At the transition-state theory on r²SCAN+rVV10 level, the reaction O-H* + Ru(acac)3 → O-Ru(acac)2* + Hacac (Ru(acac)3 = tris(acetylacetonato)ruthenium) at a full inhibitor layer of (dimethylamino)trimethylsilane (bound by SiMe3(NMe2) + H* → SiC3H9* + C2H7N; 0.7 per nm²) on methylated amorphous SiO2 (a model of SiOCH), with 2.8 Si-CH3 and 1.4 OH per nm² (1.45 nm² cell, gas at 10 Pa) (remark: not checked against measurements; one patch of a glass that a learned potential made; the separated products may be too high; the slab may have a lower form; with estimated vibrations) shows a log10 of the prefactor of desorption of the gaseous product in s⁻¹ (250 °C) of 19.5 and a log10 of the rate constant of desorption of the gaseous product in s⁻¹ (250 °C) of 12.7.